Relaxed structures from a DFT study of interstitial O near the interface of monoclinic ZrO2(001) on amorphous SiO2

They can include metastable forms and reference structures, such as a clean host or a free molecule. Learned potentials proposed many of the starting structures, and made any amorphous part.

A periodic cell (O179Si39Zr50, charge -1, net moment 1 μB), relaxed in HSE06:
268
Lattice="11.5549 0 0 0.1303 11.6515 0 0 0 26.6745" pbc="T T T"
O 0.549 4.139 0.109
O 8.027 8.902 0.127
O 3.502 11.438 0.111
O 10.614 1.861 0.163
O 1.191 6.826 0.248
O 2.906 8.723 0.152
O 6.265 4.197 0.354
O 2.82 2.32 0.549
O 0.608 9.407 0.55
O 9.739 5.377 0.559
O 7.529 0.28 0.686
Zr 5.772 11.503 0.699
O 5.47 7.094 0.864
Zr 10.097 9.098 1.02
Zr 3.545 6.841 1.06
Zr 0.821 2.277 1.288
Zr 7.855 4.534 1.299
Zr 4.813 3.232 1.432
Zr 9.214 0.813 1.463
Zr 0.159 5.662 1.638
Zr 2.46 10.212 1.603
Zr 6.884 8.063 1.715
O 1.233 0.348 1.821
O 3.698 4.93 1.806
O 8.407 2.725 1.857
O 5.936 9.828 1.915
O 10.749 7.438 2.051
O 5.535 1.491 2.398
O 10.22 10.809 2.445
O 7.825 6.237 2.509
O 0.941 3.842 2.593
O 3.339 8.478 2.63
O 10.944 1.788 2.79
O 1.786 6.352 2.821
O 8.718 8.756 2.756
O 3.932 11.08 2.819
O 6.386 4.064 2.875
O 3.601 2.899 3.276
O 10.462 5.206 3.293
O 1.288 9.857 3.309
O 8.243 0.604 3.358
O 5.98 7.686 3.556
Zr 0.248 0.039 3.71
Zr 7.245 2.354 3.762
Zr 2.694 4.679 3.751
Zr 9.606 7.066 3.773
Zr 4.919 9.465 3.805
Zr 4.044 1.093 4.074
Zr 8.762 10.412 4.147
Zr 10.982 3.416 4.219
Zr 6.411 5.764 4.226
Zr 1.829 8.04 4.181
O 1.989 0.826 4.443
O 8.968 3.134 4.532
O 4.402 5.472 4.51
O 6.744 10.16 4.496
O 11.363 7.651 4.602
O 5.943 1.365 5.088
O 1.35 3.716 5.143
O 10.654 10.685 5.082
O 8.316 6.018 5.169
O 3.706 8.364 5.211
O 11.285 1.507 5.37
O 6.705 3.836 5.431
O 2.139 6.171 5.441
O 9.08 8.48 5.418
O 4.464 10.844 5.394
O 3.66 2.093 5.946
O 1.412 9.093 5.951
O 8.384 11.357 6.006
O 10.624 4.412 6.059
O 6.045 6.668 6.104
Zr 1.647 1.781 6.324
Zr 8.578 4.096 6.429
Zr 4.005 6.447 6.434
Zr 10.98 8.742 6.394
Zr 6.37 11.078 6.37
Zr 10.004 0.454 6.753
Zr 5.408 2.796 6.78
Zr 0.826 5.179 6.83
Zr 7.8 7.434 6.849
Zr 3.171 9.775 6.804
O 8.959 2.201 7.078
O 6.796 9.214 7.133
O 2.197 11.579 7.075
O 4.44 4.599 7.164
O 11.455 6.977 7.267
O 6.288 1.085 7.732
O 1.697 3.432 7.742
O 11.006 10.399 7.682
O 8.679 5.734 7.825
O 4.065 8.071 7.817
O 0.141 1.354 7.956
O 7.104 3.687 8.03
O 4.869 10.636 7.986
O 2.533 6.013 8.064
O 9.48 8.288 8.099
O 9.004 0.144 8.628
O 4.345 2.492 8.59
O 2.061 9.429 8.554
O 11.439 4.918 8.714
O 6.751 7.137 8.728
Zr 1.122 11.257 8.926
Zr 8.046 1.908 9.013
Zr 3.4 4.297 9.019
Zr 5.752 8.922 9.002
Zr 10.385 6.647 9.148
Zr 4.771 0.649 9.366
Zr 0.265 3 9.351
O 9.712 3.122 9.412
Zr 9.507 9.932 9.447
Zr 7.185 5.284 9.462
Zr 2.551 7.671 9.514
O 2.749 0.292 9.715
O 7.491 9.669 9.745
O 5.159 5.007 9.881
O 0.575 7.286 9.998
O 6.673 0.873 10.327
O 2.099 3.269 10.341
O 11.393 10.308 10.258
O 4.486 7.838 10.45
O 0.486 1.134 10.512
O 9.032 5.589 10.479
O 7.35 3.434 10.579
O 5.225 10.325 10.574
O 2.883 5.688 10.661
O 9.863 8.064 10.831
O 9.312 1.744 10.861
O 4.405 1.652 11.136
O 2.18 8.956 11.165
O 11.367 3.86 11.289
O 9.098 10.847 11.298
Zr 9.305 3.762 11.538
Zr 2.342 1.206 11.596
O 6.768 6.177 11.585
Zr 4.783 5.989 11.677
Zr 7.156 10.538 11.681
Zr 10.639 0.251 11.809
Zr 0.192 8.433 11.829
Zr 6.263 2.228 11.866
Zr 3.94 9.54 11.978
Zr 1.603 4.639 12.053
Zr 8.505 7.098 12.431
O 7.522 8.773 12.383
O 3.151 11.245 12.361
O 5.111 3.868 12.581
O 1.504 6.948 12.592
O 11.275 10.138 12.804
O 2.603 2.917 12.881
O 0.765 0.558 13.032
O 7.253 0.673 12.989
O 7.891 3.009 13.043
O 9.47 5.045 13.101
O 4.049 7.742 13.063
O 5.556 10.581 13.153
O 3.322 5.418 13.268
O 10.602 7.195 13.282
O 9.813 1.284 13.38
Si 4.06 3.103 13.582
O 0.49 4.863 13.646
Si 2.754 6.903 13.617
O 4.821 1.597 13.675
Si 8.334 1.637 13.816
Si 10.701 5.671 13.97
O 1.604 9.552 14.142
Si 0.647 10.986 14.152
Si 5.05 0.034 14.276
O 8.116 6.966 14.418
O 3.912 11.063 15.003
O 3.928 3.563 15.085
O 2.341 7.283 15.137
O 10.822 10.83 15.082
O 1.362 0.091 15.428
O 8.06 1.763 15.419
O 6.068 0.226 15.505
Si 1.633 8.694 15.533
O 10.548 5.424 15.571
O 9.059 8.99 15.807
Si 8.244 7.588 15.884
O 0.11 8.551 16.034
Si 10.478 9.674 16.124
Si 2.776 11.112 16.128
Si 6.786 1.377 16.361
O 6.784 7.85 16.513
O 5.857 2.691 16.637
Si 4.487 3.566 16.582
O 2.486 9.569 16.596
O 4.663 5.126 16.947
Si 10.284 5.77 17.124
O 8.955 6.675 17.052
O 3.187 0.294 17.393
O 3.324 2.941 17.505
O 10.425 10.268 17.619
O 11.558 6.572 17.721
O 4.548 7.714 17.709
O 7.143 0.727 17.8
Si 6.054 8.33 17.852
Si 4.11 6.183 18.042
O 6.277 9.921 17.964
O 10.107 4.546 18.222
O 2.522 6.074 18.23
Si 2.935 1.597 18.298
O 1.391 1.619 18.74
Si 7.028 11.1 18.782
Si 1.088 6.382 18.889
Si 10.106 10.604 19.145
O 6.604 7.723 19.267
O 4.858 5.747 19.407
O 8.493 10.685 19.361
O 10.711 0.335 19.534
O 3.937 1.545 19.55
Si 10.738 4.318 19.727
O 0.569 5.158 19.812
O 1.198 7.719 19.77
Si 0.299 1.402 19.912
O 6.005 11.426 19.997
O 11.068 2.79 20.093
Si 6.083 6.48 20.149
O 10.762 9.455 20.091
O 7.313 5.472 20.367
O 1.777 10.14 20.531
Si 0.657 8.957 20.62
Si 4.776 0.751 20.663
O 9.741 4.817 20.905
O 1.121 0.928 21.248
O 5.68 1.816 21.465
Si 8.292 5.001 21.561
O 5.482 6.896 21.606
Si 2.173 11.283 21.625
O 3.769 11.625 21.558
O 7.696 3.583 22.144
O 5.204 4.285 22.11
O 0.524 8.543 22.184
Si 6.181 3.026 22.386
Si 5.065 5.786 22.708
O 8.316 6.176 22.707
O 1.743 10.672 23.085
O 3.585 5.923 23.279
Si 0.768 9.418 23.518
O 6.028 2.448 23.9
O 6.069 5.927 23.967
Si 7.492 6.659 24.037
O 10.909 9.933 24.076
O 7.255 8.235 24.306
O 10.234 0.722 24.454
O 11.344 3.018 24.537
O 1.755 4.684 24.484
O 8.402 10.491 24.58
O 3.54 1.47 24.684
Si 3.256 5.206 24.703
O 1.371 8.503 24.703
O 10.851 5.555 24.86
Si 9.919 10.876 24.91
Si 4.832 2.447 24.97
O 4.21 3.929 25.026
Si 0.361 4.394 25.175
Si 11.207 1.637 25.321
O 8.283 6.084 25.33
Si 7.394 9.479 25.362
O 1.153 1.091 25.762
O 6.068 10.281 25.787
O 3.47 6.222 25.883
Si 9.804 6.275 25.858
Si 2.787 1.117 26.078
O 10.242 7.787 26.102
Si 1.407 8.311 26.303
O 5.284 1.863 26.429
O 10.059 10.863 26.526

A periodic cell (O179Si39Zr50, charge -1, net moment 1 μB), relaxed in HSE06:
268
Lattice="11.5549 0 0 0.1303 11.6515 0 0 0 26.6745" pbc="T T T"
O 0.55 4.131 0.099
O 2.899 8.719 0.137
O 8.023 8.901 0.121
O 3.501 11.432 0.104
O 10.616 1.849 0.152
O 1.188 6.818 0.238
O 6.256 4.195 0.351
O 2.814 2.312 0.544
O 0.602 9.397 0.54
O 9.737 5.363 0.554
O 7.524 0.271 0.679
Zr 5.765 11.495 0.702
O 5.465 7.088 0.845
Zr 3.541 6.835 1.042
Zr 10.091 9.089 1.012
Zr 0.818 2.266 1.282
Zr 7.85 4.523 1.291
Zr 4.807 3.228 1.437
Zr 9.209 0.803 1.454
Zr 0.153 5.651 1.631
Zr 2.453 10.202 1.593
Zr 6.877 8.052 1.706
O 1.227 0.337 1.813
O 8.401 2.714 1.848
O 3.688 4.926 1.795
O 5.93 9.817 1.908
O 10.741 7.426 2.04
O 5.529 1.479 2.4
O 10.213 10.797 2.433
O 7.816 6.225 2.499
O 0.933 3.83 2.587
O 3.329 8.465 2.615
O 8.709 8.743 2.745
O 10.938 1.774 2.785
O 1.772 6.339 2.817
O 3.925 11.068 2.809
O 6.379 4.05 2.869
O 8.235 0.59 3.348
O 3.593 2.89 3.273
O 10.453 5.191 3.284
O 1.282 9.845 3.3
O 5.968 7.671 3.543
Zr 0.241 0.026 3.705
Zr 2.681 4.668 3.747
Zr 7.234 2.337 3.757
Zr 9.595 7.052 3.763
Zr 4.907 9.45 3.796
Zr 4.034 1.081 4.071
Zr 8.752 10.398 4.136
Zr 10.971 3.402 4.213
Zr 6.4 5.751 4.219
Zr 1.817 8.027 4.172
O 1.98 0.812 4.438
O 8.958 3.115 4.526
O 4.391 5.454 4.504
O 6.732 10.146 4.486
O 11.351 7.642 4.587
O 5.932 1.35 5.083
O 1.34 3.7 5.139
O 10.643 10.671 5.069
O 8.304 6.003 5.159
O 3.693 8.351 5.198
O 11.278 1.492 5.373
O 6.695 3.82 5.426
O 2.128 6.154 5.435
O 9.066 8.465 5.402
O 4.452 10.831 5.385
O 3.65 2.076 5.944
O 1.399 9.074 5.943
O 10.611 4.394 6.049
O 8.372 11.343 5.993
O 6.03 6.653 6.092
Zr 1.637 1.762 6.328
Zr 8.567 4.075 6.425
Zr 3.991 6.428 6.427
Zr 10.965 8.722 6.383
Zr 6.358 11.062 6.361
Zr 9.992 0.434 6.745
Zr 5.398 2.781 6.777
Zr 0.814 5.152 6.827
Zr 7.787 7.417 6.836
Zr 3.154 9.761 6.793
O 8.95 2.185 7.076
O 6.779 9.195 7.119
O 2.179 11.562 7.072
O 4.429 4.583 7.163
O 11.432 6.948 7.245
O 6.271 1.066 7.724
O 1.684 3.404 7.744
O 10.991 10.382 7.666
O 8.663 5.715 7.814
O 4.044 8.053 7.802
O 0.125 1.328 7.977
O 7.091 3.666 8.028
O 4.854 10.619 7.975
O 2.518 5.988 8.061
O 9.461 8.27 8.072
O 2.048 9.414 8.544
O 8.975 0.118 8.607
O 4.333 2.478 8.586
O 11.422 4.882 8.703
O 6.732 7.114 8.715
Zr 1.105 11.235 8.934
Zr 8.044 1.885 9.016
Zr 3.383 4.278 9.019
Zr 5.732 8.899 8.988
Zr 10.357 6.615 9.124
Zr 4.762 0.632 9.35
Zr 0.244 2.972 9.365
O 9.705 3.085 9.419
Zr 9.478 9.913 9.427
Zr 7.166 5.263 9.457
Zr 2.526 7.654 9.501
O 2.741 0.283 9.703
O 7.461 9.645 9.732
O 5.138 4.989 9.885
O 0.554 7.25 9.954
O 11.364 10.263 10.226
O 6.654 0.858 10.323
O 2.086 3.249 10.346
O 4.468 7.823 10.435
O 9.012 5.551 10.467
O 0.482 1.071 10.572
O 7.335 3.41 10.576
O 5.203 10.318 10.561
O 2.862 5.676 10.671
O 9.809 8.022 10.784
O 9.311 1.695 10.873
O 4.389 1.645 11.128
O 2.157 8.94 11.15
O 11.36 3.852 11.29
O 9.055 10.844 11.266
Zr 9.294 3.723 11.527
Zr 2.348 1.209 11.581
O 6.747 6.16 11.578
Zr 4.762 5.988 11.675
Zr 7.128 10.516 11.67
Zr 0.133 8.4 11.787
Zr 10.646 0.11 11.884
Zr 6.245 2.216 11.859
Zr 3.908 9.539 11.948
Zr 1.59 4.633 12.063
Zr 8.488 7.08 12.411
O 7.498 8.755 12.372
O 3.113 11.241 12.362
O 5.093 3.862 12.588
O 1.479 6.968 12.622
O 11.145 9.991 12.741
O 2.592 2.914 12.886
O 7.212 0.646 12.994
O 7.879 2.972 13.032
O 4.039 7.76 13.046
O 9.433 4.999 13.099
O 0.757 0.584 13.156
O 10.564 7.143 13.241
O 5.514 10.564 13.158
O 3.305 5.441 13.295
O 9.779 1.208 13.384
Si 4.049 3.091 13.587
O 0.468 4.845 13.648
Si 2.743 6.935 13.619
O 4.81 1.587 13.677
Si 8.312 1.601 13.807
Si 10.664 5.637 13.952
Si 5.06 0.03 14.281
O 1.616 9.805 14.278
O 8.133 6.984 14.415
Si 0.809 11.265 14.445
O 3.903 3.543 15.092
O 2.35 7.422 15.119
O 3.926 11.106 15.065
O 10.92 10.98 15.161
O 8.068 1.755 15.415
O 6.091 0.216 15.502
O 10.509 5.401 15.558
Si 1.652 8.814 15.575
O 1.496 0.321 15.693
O 9.096 9.086 15.677
Si 8.302 7.668 15.845
O 0.125 8.642 16.055
Si 10.488 9.756 16.113
Si 2.899 11.174 16.285
Si 6.795 1.378 16.357
O 6.856 7.918 16.511
O 5.868 2.697 16.614
Si 4.501 3.574 16.572
O 2.5 9.641 16.693
O 4.682 5.14 16.906
O 9.067 6.826 17.033
Si 10.324 5.821 17.102
O 3.362 2.959 17.533
O 3.385 0.299 17.55
O 0.109 6.555 17.635
O 10.344 10.302 17.617
O 4.614 7.719 17.699
O 7.146 0.748 17.806
Si 6.114 8.345 17.859
Si 4.17 6.189 18.028
O 6.304 9.936 17.995
O 10.102 4.636 18.236
O 2.59 6.098 18.26
Si 3.012 1.639 18.377
O 1.45 1.594 18.748
Si 7.027 11.136 18.805
Si 1.135 6.411 18.862
Si 10.094 10.648 19.155
O 6.664 7.718 19.265
O 4.942 5.722 19.367
O 8.489 10.747 19.414
O 10.728 0.371 19.512
O 3.962 1.684 19.669
Si 10.762 4.365 19.721
O 1.198 7.769 19.716
O 0.589 5.212 19.802
Si 0.326 1.426 19.9
O 11.115 2.83 20.036
O 5.974 11.463 19.99
Si 6.138 6.47 20.141
O 10.767 9.495 20.082
O 7.367 5.467 20.378
O 1.782 10.173 20.525
Si 0.664 8.988 20.599
Si 4.79 0.789 20.718
O 9.787 4.82 20.935
O 1.117 0.954 21.257
O 5.748 1.78 21.549
Si 8.334 5.006 21.585
O 5.498 6.877 21.583
Si 2.169 11.306 21.633
O 3.766 11.649 21.577
O 5.239 4.268 22.104
O 7.739 3.592 22.178
O 0.535 8.552 22.158
Si 6.228 3.03 22.428
Si 5.079 5.772 22.69
O 8.34 6.189 22.72
O 1.73 10.682 23.084
O 3.595 5.901 23.252
Si 0.761 9.417 23.505
O 6.066 2.483 23.952
O 6.076 5.926 23.953
Si 7.494 6.662 24.041
O 10.894 9.921 24.054
O 7.25 8.237 24.304
O 10.239 0.713 24.442
O 11.351 3.009 24.526
O 1.749 4.695 24.469
O 8.395 10.494 24.573
O 3.557 1.469 24.682
Si 3.253 5.208 24.687
O 1.36 8.499 24.689
O 10.838 5.54 24.852
Si 9.915 10.869 24.898
Si 4.84 2.457 24.987
O 4.199 3.93 25.029
Si 0.36 4.388 25.166
Si 11.212 1.627 25.31
O 8.272 6.082 25.339
Si 7.388 9.482 25.36
O 1.159 1.081 25.747
O 6.06 10.281 25.783
O 3.468 6.236 25.855
Si 9.799 6.264 25.855
Si 2.79 1.112 26.071
O 10.238 7.777 26.093
Si 1.4 8.303 26.29
O 5.278 1.863 26.445
O 10.058 10.853 26.513

A periodic cell (O179Si39Zr50, charge -2), relaxed in HSE06:
268
Lattice="11.5549 0 0 0.1303 11.6515 0 0 0 26.6745" pbc="T T T"
O 0.553 4.137 0.116
O 8.031 8.893 0.131
O 3.513 11.438 0.113
O 10.624 1.855 0.17
O 1.194 6.824 0.247
O 2.912 8.722 0.159
O 6.287 4.197 0.363
O 2.827 2.32 0.549
O 9.741 5.377 0.555
O 0.613 9.405 0.558
O 7.54 0.274 0.706
Zr 5.779 11.503 0.727
O 5.474 7.09 0.876
Zr 10.101 9.096 1.031
Zr 3.55 6.84 1.078
Zr 0.831 2.277 1.3
Zr 7.872 4.529 1.317
Zr 4.833 3.23 1.446
Zr 9.224 0.812 1.484
Zr 0.169 5.662 1.65
Zr 2.473 10.212 1.615
Zr 6.891 8.055 1.733
O 1.245 0.349 1.821
O 3.712 4.925 1.803
O 8.425 2.723 1.87
O 5.947 9.822 1.918
O 10.751 7.432 2.046
O 5.546 1.481 2.398
O 10.23 10.804 2.447
O 7.838 6.231 2.522
O 0.955 3.842 2.596
O 3.353 8.476 2.635
O 10.956 1.789 2.796
O 1.804 6.352 2.813
O 8.726 8.753 2.759
O 3.949 11.079 2.818
O 6.4 4.055 2.886
O 3.622 2.901 3.28
O 10.482 5.208 3.304
O 1.304 9.861 3.312
O 8.269 0.611 3.384
O 5.999 7.687 3.571
Zr 0.263 0.043 3.721
Zr 7.271 2.363 3.795
Zr 2.712 4.679 3.759
Zr 9.616 7.067 3.788
Zr 4.933 9.466 3.82
Zr 4.06 1.094 4.092
Zr 10.997 3.415 4.239
Zr 1.846 8.042 4.193
Zr 8.768 10.406 4.164
Zr 6.434 5.753 4.252
O 2.004 0.83 4.439
O 8.988 3.151 4.545
O 4.419 5.474 4.507
O 6.752 10.174 4.492
O 11.376 7.66 4.59
O 5.964 1.368 5.096
O 1.371 3.724 5.137
O 10.67 10.69 5.082
O 8.34 6.022 5.181
O 3.722 8.373 5.216
O 11.3 1.509 5.365
O 6.732 3.84 5.446
O 2.158 6.181 5.433
O 9.092 8.485 5.414
O 4.474 10.854 5.397
O 3.676 2.089 5.949
O 1.425 9.094 5.951
O 8.399 11.311 6.034
O 10.65 4.385 6.097
O 6.06 6.658 6.113
Zr 1.661 1.788 6.336
Zr 4.021 6.446 6.446
Zr 10.99 8.748 6.397
Zr 6.377 11.084 6.394
Zr 8.609 4.077 6.491
Zr 10.018 0.449 6.759
Zr 5.434 2.794 6.809
Zr 0.852 5.198 6.841
Zr 3.18 9.786 6.818
Zr 7.813 7.437 6.86
O 8.918 2.149 7.043
O 6.787 9.207 7.124
O 2.202 11.587 7.077
O 4.435 4.592 7.156
O 11.449 6.982 7.244
O 6.282 1.072 7.742
O 1.685 3.429 7.733
O 11.024 10.389 7.683
O 8.688 5.749 7.83
O 4.074 8.076 7.816
O 0.131 1.353 7.937
O 7.097 3.689 8.039
O 4.871 10.634 7.993
O 2.552 6.026 8.052
O 9.485 8.291 8.095
O 4.341 2.494 8.594
O 2.072 9.442 8.555
O 9.075 0.16 8.665
O 6.757 7.14 8.731
O 11.562 5.005 8.752
Zr 1.115 11.274 8.94
Zr 3.379 4.289 9.021
Zr 5.757 8.923 9.008
Zr 8.169 1.94 9.08
O 9.69 3.303 9.221
Zr 10.394 6.649 9.157
Zr 0.166 3.025 9.325
Zr 4.796 0.66 9.383
Zr 7.194 5.28 9.465
Zr 2.55 7.686 9.519
Zr 9.525 9.922 9.461
O 2.753 0.292 9.717
O 7.495 9.691 9.72
O 5.15 5.01 9.871
O 0.574 7.344 9.987
O 6.697 0.876 10.345
O 2.082 3.276 10.335
O 11.409 10.306 10.269
O 4.487 7.842 10.449
O 0.464 1.153 10.484
O 9.026 5.634 10.492
O 7.35 3.451 10.592
O 2.871 5.697 10.648
O 5.232 10.33 10.577
O 9.866 8.078 10.827
O 9.283 1.735 10.986
O 4.418 1.656 11.143
O 2.188 8.979 11.167
O 11.352 3.852 11.268
O 9.105 10.793 11.309
Zr 9.307 3.726 11.502
Zr 2.319 1.213 11.575
O 6.757 6.165 11.576
Zr 4.782 5.988 11.662
Zr 7.165 10.534 11.679
Zr 10.558 0.331 11.81
Zr 0.191 8.48 11.831
Zr 6.294 2.217 11.88
Zr 1.605 4.632 12.023
Zr 3.942 9.559 11.983
O 7.501 8.745 12.344
Zr 8.512 7.08 12.393
O 3.162 11.267 12.369
O 5.117 3.861 12.585
O 1.493 6.968 12.577
O 11.235 10.165 12.821
O 2.603 2.915 12.869
O 0.747 0.569 12.989
O 7.26 0.656 13.022
O 7.9 2.998 13.073
O 9.464 5.032 13.078
O 4.045 7.75 13.058
O 3.311 5.423 13.246
O 5.567 10.57 13.16
O 10.59 7.191 13.269
O 9.831 1.231 13.515
Si 4.061 3.088 13.567
O 0.487 4.861 13.618
Si 2.746 6.91 13.593
O 4.823 1.587 13.687
Si 8.34 1.628 13.848
Si 10.693 5.661 13.938
O 1.581 9.553 14.117
Si 0.615 10.996 14.115
Si 5.051 0.024 14.276
O 8.097 6.955 14.396
O 3.919 11.028 14.997
O 3.913 3.558 15.071
O 2.339 7.287 15.12
O 10.842 10.821 15.124
O 1.37 0.118 15.367
O 6.046 0.22 15.528
O 8.03 1.778 15.452
O 10.548 5.414 15.548
Si 1.612 8.69 15.503
O 9.047 8.975 15.796
Si 8.228 7.574 15.855
O 11.649 8.509 16.009
Si 10.473 9.642 16.12
Si 2.755 11.114 16.089
Si 6.758 1.38 16.375
O 6.772 7.847 16.502
Si 4.456 3.566 16.57
O 2.437 9.581 16.576
O 5.819 2.687 16.66
O 4.631 5.126 16.939
O 8.932 6.653 17.026
Si 10.266 5.756 17.095
O 3.161 0.298 17.361
O 3.286 2.95 17.497
O 10.415 10.194 17.636
O 11.525 6.565 17.717
O 4.531 7.716 17.699
O 7.115 0.732 17.819
Si 6.041 8.326 17.837
Si 4.085 6.187 18.029
O 6.259 9.916 17.963
O 10.091 4.529 18.196
O 2.498 6.085 18.225
Si 2.913 1.592 18.273
O 1.371 1.61 18.73
Si 7.008 11.095 18.784
Si 1.059 6.377 18.879
Si 10.087 10.579 19.145
O 6.586 7.718 19.256
O 4.83 5.751 19.398
O 8.474 10.674 19.36
O 10.691 0.32 19.507
O 3.921 1.531 19.523
Si 10.715 4.305 19.701
O 0.55 5.141 19.795
O 1.159 7.707 19.772
Si 0.275 1.389 19.893
O 5.987 11.414 20.005
O 11.04 2.776 20.076
Si 6.06 6.478 20.139
O 10.736 9.456 20.129
O 7.287 5.466 20.354
O 1.76 10.126 20.529
Si 4.755 0.751 20.648
Si 0.636 8.947 20.63
O 9.718 4.81 20.878
O 1.091 0.916 21.234
O 5.653 1.825 21.448
Si 8.273 5 21.543
O 3.745 11.632 21.546
O 5.465 6.895 21.597
Si 2.152 11.278 21.615
O 7.68 3.581 22.129
O 5.191 4.289 22.11
O 0.526 8.53 22.195
Si 6.164 3.026 22.378
Si 5.059 5.79 22.709
O 8.308 6.18 22.684
O 1.732 10.671 23.079
O 3.584 5.929 23.29
Si 0.766 9.415 23.525
O 6.023 2.439 23.888
O 6.075 5.933 23.957
Si 7.499 6.665 24.027
O 10.903 9.93 24.072
O 7.258 8.239 24.304
O 10.24 0.719 24.46
O 11.349 3.014 24.545
O 1.767 4.673 24.494
O 8.404 10.491 24.586
O 3.546 1.472 24.689
Si 3.264 5.207 24.715
O 1.376 8.511 24.711
O 10.865 5.554 24.861
Si 9.921 10.874 24.917
Si 4.839 2.447 24.976
O 4.227 3.933 25.021
Si 0.369 4.39 25.185
Si 11.215 1.632 25.33
O 8.301 6.084 25.305
Si 7.396 9.479 25.374
O 1.162 1.083 25.758
O 6.073 10.285 25.797
O 3.477 6.223 25.892
Si 9.814 6.277 25.857
Si 2.793 1.115 26.085
O 10.248 7.79 26.097
Si 1.412 8.312 26.313
O 5.298 1.867 26.431
O 10.066 10.858 26.529
